Simulation summary

Task: estimate the HSE06 ΔSCF on r2SCAN geometries result for an O atom (of a hydroxyl; neighbours Ga at 1.86 Å (which has 4 O), In at 2.20 Å (5 O); H at 0.967 Å; 0.97 Å from the defect) at interstitial H (charge -1; as a hydroxyl; nearest metals Ga at 2.5 Å, In at 2.7 Å, Zn at 3.0 Å, In at 3.4 Å and In at 3.5 Å) in a-InGaZnO4 obtained at a quenching rate of 270 K ps⁻¹ (remark: a learned potential made the glass; it may ionize in a larger cell; metals trap two of the electrons, and in HSE06 such forms are almost never as stable as charge +1; without the cell's charged background, about 0.2 eV higher per unit of positive charge).
Answer: O 1s binding energy relative to the average for oxygen in the defect-free film 2.14 eV